DFT results

Formula & Space group & Functional & Result \\
\hline
RuVO2F6 & P21 & r2SCAN+U & signed distance to the hull of all other phases (positive above) 13 meV/atom \\
Eu$_{2}$CrO$_{4}$ & I4/mmm & r2SCAN+rVV10 & E$_{f}$ -3.10 eV per atom \\